Computed values

crystal & case & theory & remark & result \\
\hline
gaseous SeH(NHMe) & name: hydrido(methylamido)selenium & ωB97M-V//ωB97X-D3(BJ) & not checked against measurements & vertical ionization energy 9.08 eV; adiabatic ionization energy 8.01 eV; adiabatic electron affinity (the anion is in loosely held pieces) 0.36 eV; anion vertical detachment energy (the anion is in loosely held pieces) 2.52 eV \\
gaseous Ta(CH2Ph)Cl4 & name: (benzyl)tetrachlorotantalum & r2SCAN-D4//ωB97X-D3(BJ) & not checked against measurements & vertical ionization energy 8.62 eV; adiabatic ionization energy 7.97 eV; vertical electron affinity 1.80 eV; adiabatic electron affinity 2.08 eV; anion vertical detachment energy 2.26 eV \\
gaseous AlS & name: aluminium monosulfide & PBE0-D3(BJ)//ωB97X-D3(BJ) & not checked against measurements & vertical ionization energy 9.26 eV; adiabatic ionization energy 9.06 eV; vertical electron affinity 2.51 eV; adiabatic electron affinity 2.56 eV; anion vertical detachment energy 2.58 eV \\
gaseous TeCl2 & name: tellurium dichloride & CCSD(T)//ωB97X-D3(BJ) & not checked against measurements & vertical ionization energy 8.85 eV; adiabatic ionization energy 8.82 eV; vertical electron affinity 0.82 eV; anion vertical detachment energy 3.71 eV \\
gaseous In(NEtMe)2 & name: bis(ethylmethylamido)indium & r2SCAN-D4//ωB97X-D3(BJ) & not checked against measurements & vertical ionization energy 6.55 eV; vertical electron affinity 1.26 eV; adiabatic electron affinity 1.83 eV; anion vertical detachment energy 1.92 eV \\
gaseous GeHMe3 & name: trimethylgermane & CCSD(T)//ωB97X-D3(BJ) & not checked against measurements & vertical ionization energy 10.50 eV; adiabatic ionization energy 9.39 eV \\
gaseous Al(EtCp)Me & name: (ethylcyclopentadienyl)(methyl)aluminium & B2GP-PLYP-D3(BJ)//ωB97X-D3(BJ) & not checked against measurements & vertical ionization energy 5.93 eV; adiabatic ionization energy 4.86 eV; vertical electron affinity 0.27 eV; adiabatic electron affinity (the anion is rearranged) 1.06 eV; anion vertical detachment energy (the anion is rearranged) 1.92 eV \\
gaseous GaMe(OtBu) & name: (tert-butoxo)(methyl)gallium & ωB97M-V//ωB97X-D3(BJ) & not checked against measurements & vertical ionization energy 7.34 eV; adiabatic ionization energy 6.25 eV; vertical electron affinity 1.00 eV; adiabatic electron affinity 1.46 eV; anion vertical detachment energy 1.72 eV \\
gaseous SO2 & name: sulfur dioxide & ωB97M-V//ωB97X-D3(BJ) & - & vertical ionization energy 12.56 eV; adiabatic electron affinity 1.16 eV \\
gaseous CCl3I & name: trichloroiodomethane & r2SCAN-D4//ωB97X-D3(BJ) & this method's mean absolute error is over its lab check's limit & vertical ionization energy 9.56 eV \\
gaseous Sc(OH)3 & name: trihydroxoscandium & B2GP-PLYP-D3(BJ)//ωB97X-D3(BJ) & not checked against measurements & vertical ionization energy 10.65 eV; adiabatic ionization energy 10.19 eV; adiabatic electron affinity 0.20 eV; anion vertical detachment energy 0.54 eV \\
gaseous RuH(CO) & name: carbonylhydridoruthenium & B2GP-PLYP-D3(BJ)//ωB97X-D3(BJ) & not checked against measurements & vertical ionization energy 8.26 eV; adiabatic ionization energy 8.15 eV; vertical electron affinity 0.70 eV \\
gaseous GeMeBr3 & name: tribromo(methyl)germane & r2SCAN-D4//ωB97X-D3(BJ) & not checked against measurements & vertical ionization energy 9.89 eV; adiabatic ionization energy 9.72 eV; vertical electron affinity 0.44 eV; adiabatic electron affinity 1.74 eV; anion vertical detachment energy 3.02 eV \\
gaseous Ti(OtBu)2 & name: bis(tert-butoxo)titanium & r2SCAN-D4//ωB97X-D3(BJ) & not checked against measurements & vertical ionization energy 6.32 eV; adiabatic ionization energy 5.96 eV; vertical electron affinity 0.35 eV; adiabatic electron affinity 0.41 eV; anion vertical detachment energy 0.43 eV \\
gaseous GaFBr & name: bromofluorogallium & PBE0-D3(BJ)//ωB97X-D3(BJ) & not checked against measurements & vertical ionization energy 9.55 eV; adiabatic ionization energy 8.47 eV; vertical electron affinity 2.38 eV; adiabatic electron affinity 2.94 eV; anion vertical detachment energy 3.42 eV \\
gaseous TiCl4(PMe3) & name: tetrachloro(trimethylphosphine)titanium & B2GP-PLYP-D3(BJ)//ωB97X-D3(BJ) & not checked against measurements & vertical ionization energy 9.09 eV; adiabatic ionization energy 8.25 eV; vertical electron affinity 1.82 eV; adiabatic electron affinity 2.31 eV; anion vertical detachment energy 2.64 eV \\